transition-state theory on ωB97M-V//r2SCAN+rVV10 run on amorphous SiO2 with 4.1 OH per nm², reaction O-H* + Ru(EtCp)2 → O-Ru(EtCp)* + EtCpH (Ru(EtCp)2 = bis(ethylcyclopentadienyl)ruthenium) at a full inhibitor layer of (dimethylamino)trimethylsilane (bound by SiMe3(NMe2) + H* → SiC3H9* + C2H7N; 2.8 per nm²), less one molecule per cell,, 1.45 nm² cell, gas at 10 Pa (remark: not checked against measurements; one patch of a glass that a learned potential made; the slab has a lower form; with estimated vibrations) finished: log10 of the rate constant of desorption of the gaseous product in s⁻¹ (250 °C) = 9.0
transition-state theory on rev-vdW-DF2//r2SCAN+rVV10 run on bare TiN(100), reaction [C6H6N]* + Ru(acac)2(CO)2 → [C6H6N]Ru(acac)2(CO)* + CO (Ru(acac)2(CO)2 = bis(acetylacetonato)dicarbonylruthenium) at a full inhibitor layer of aniline (bound by aniline → C6H6N* + ½ H2; 4.5 per nm²), 1.78 nm² cell, gas at 10 Pa (remark: not checked against measurements; from a constrained structure, not a true saddle; with estimated vibrations) finished: log10 of the rate constant of the reaction from the adsorbed state in s⁻¹ (250 °C) = -50.1